Calculations on orthorhombic Cs2CoTiS4 [Fddd, #70] with r²SCAN+rVV10 yield a quadrupole coupling size (Co) of 65.4 MHz, a highest NQR line (Co) of 14.0 MHz, a field gradient Vzz (Ti) of -2.44 ×10²¹ V/m², a field gradient's asymmetry (Ti) of 0.35, a quadrupole coupling size (Ti) of 14.6 MHz and a highest NQR line (Ti) of 3.09 MHz.